Computed values

r²SCAN run on Ga2YSr in P4/mmm finished: formation enthalpy = -0.53 eV per atom
r²SCAN+rVV10 run on AgHgBF6 in P1 finished: formation enthalpy = -2.16 eV per atom
r²SCAN run on AlAg3 in Imm2 finished: formation enthalpy = -0.04 eV per atom
r²SCAN run on Sc6As2Te3Se in C2/m finished: formation enthalpy = -1.53 eV per atom
r²SCAN run on ReWZnLaBa3O12 in R3m finished: formation enthalpy = -2.68 eV per atom
r²SCAN run on C15 Ni2Ca in Fd-3m finished: formation enthalpy = -0.12 eV per atom
r²SCAN run on Zr3Pd3Zn2 in P63/mcm finished: formation enthalpy = -0.58 eV per atom
r²SCAN run on Ni9YLa2 in R-3m finished: formation enthalpy = -0.28 eV per atom
r²SCAN+rVV10 run on C28H26Cl6N4Pt in P-1 finished: formation enthalpy = -0.16 eV per atom
r²SCAN run on Pd5LaCa4 in P4/mmm finished: formation enthalpy = -0.69 eV per atom
r²SCAN run on Sn3Ag2Sr2 in Cmcm finished: formation enthalpy = -0.50 eV per atom
r²SCAN run on RuNi5Cr2 in Immm finished: formation enthalpy = 0.05 eV per atom
r²SCAN+U run on CuAg3F8 in C222 finished: formation enthalpy = -1.39 eV per atom
r²SCAN run on RuO2F in Pnna finished: formation enthalpy = -1.24 eV per atom
r²SCAN run on HfAsP in P4/nmm finished: formation enthalpy = -0.91 eV per atom
r²SCAN+rVV10 run on C30H24N6 in P-1 finished: formation enthalpy = 0.13 eV per atom